## TiSi2(C54)(001), rearranged from the bare surface, at 15.3 adsorbed O per nm², 1.57 nm² surface cell
r2SCAN+rVV10 results
remark: a rebuilt layer, which a real surface needn't reach
mean Bader charge (added O bonded to 1 Si and 1 Ti): -1.45 e
mean O-Ti bond length (added O bonded to 1 Si and 1 Ti): 1.850 Å
mean O-Si bond length (added O bonded to 1 Si and 1 Ti): 1.605 Å

## mixed H/Cl-terminated Ge(111), made from the one-H-per-top-Ge-atom surface by replacing 7.2 H per nm² with Cl, 1.25 nm² surface cell
r2SCAN+rVV10 results
mean Bader charge (added Cl bonded to 1 Ge): -0.51 e
mean Cl-Ge bond length (added Cl bonded to 1 Ge): 2.154 Å

## 4H-SiC(11-20) with 7.5 HF nm⁻² adsorbed on the initially clean surface, 1.07 nm² surface cell
r2SCAN+rVV10 results
mean Bader charge (added H bonded to 1 C): 0.09 e
mean H-C bond length (added H bonded to 1 C): 1.097 Å

## initially clean RuAl(110) after adsorption of 4.0 O atoms per nm², 1.00 nm² surface cell
r2SCAN+rVV10 results
remark: a rebuilt layer, which a real surface needn't reach; r2SCAN+rVV10's magnetism here may be an artefact
mean Bader charge (added O bonded to 3 Al): -1.81 e
mean O-Al bond length (added O bonded to 3 Al): 1.840 Å